1. CH3SiNO (Pnma), +1% biaxial strain in the (001) plane: HSE06+D3 distance from nitrogen to the furthest atom in its first coordination sphere 1.192 Å, out-of-plane strain normal to (001) -2.058 %
2. C4H4N8O2 (P21/c), +2.4% uniaxial strain along [001]: HSE06+D3 distance from nitrogen to the furthest atom in its first coordination sphere 1.407 Å, average transverse strain -1.022 %
3. C4H5N2O3P (P21/c), at 1 GPa: r2SCAN+D3(BJ) distance from nitrogen to the furthest atom in its first coordination sphere 1.342 Å, volume change -7.823 %
4. CN (Pnnm), at 4 GPa: hybrid DFT (HSE06) distance from nitrogen to the furthest atom in its first coordination sphere 1.463 Å, volume change -1.070 %